Calculated properties

HSE06 on r2SCAN geometries gives an O atom (neighbours Ga at 1.97 Å (which has 4 O), Zn at 2.04 Å (4 O), Zn at 2.09 Å (4 O), In at 2.17 Å (4 O); 3.3 Å from the defect) at an O vacancy holding one H (charge 0; as H on metal; the missing O was bonded to 2 In, 1 Ga and 1 Zn; nearest metals Ga at 2.1 Å, In at 2.2 Å, Zn at 2.3 Å, In at 2.3 Å and Zn at 3.3 Å) in a-InGaZnO4 (remark: not checked against measurements; a learned potential made the glass; the structure isn't a minimum in HSE06; it may ionize in a larger cell; this form is never the stable one in HSE06) an isotropic ¹⁷O hyperfine constant a_iso of -53.5 MHz, a ¹⁷O hyperfine principal value (smallest in magnitude) of -44.0 MHz, an oxygen-17 principal hyperfine parameter A of intermediate magnitude of -44.2 MHz and a largest-magnitude ¹⁷O A-tensor principal component of -72.2 MHz.